Pb4SnSe5 (I4/mmm) by PBE => unit cell dimension a 4.376 Å, c 30.95 Å, mass density 7.522 g/cc, mean NN distance 3.071 Å, shortest bond length from Pb to its first coordination sphere 3.074 Å, longest Pb–neighbour distance in the first coordination sphere 3.142 Å
BeCd3S3Se (R3m) by PET-OMAD-S (machine-learned potential) => Hill shear modulus 16.89 GPa, VRH Young's modulus 46.38 GPa, C11 76.26 GPa, C12 48.29 GPa, C13 46.13 GPa, C33 125.0 GPa
rhombohedral Ga2O3 (R3m) by PBEsol => lowest zone-center optical phonon frequency (negative if imaginary) 124.5 cm-1, average high-frequency dielectric constant 4.375, static refractive index n(0) averaged over directions 2.092; vs experimental value: Ga2O3 (C2/m): refractive index = 1.93; Ga2O3 (β, C2/m): electronic permittivity = 3.57
Hg2Zn5S6Te (R3m), +1% biaxial strain in the (0001) plane by LDA => mean atomic volume 22.0 A^3/atom
tetragonal KGaSe2 (I-42d), (001)-plane biaxial strain: +0.8% by HSE06@PBE => calculated lowest direct band-gap energy E_dir 2.541 eV
orthorhombic Ta2O5 (Cmmm), uniaxial [010] strain of +2% by HSE06@PBE => calculated VBM–CBM gap 4.01 eV; vs experimental value: unstrained Ta2O5 (phase not stated): band gap = 4.2 eV (300 K)
monoclinic TiV2NbO8 (Pm) by r2SCAN => net magnetic moment μ 0.25 μB per atom
tetragonal ordered HgS0.8Se0.2 (I-4m2) by LAK => mean atomic volume 28.4 A^3/atom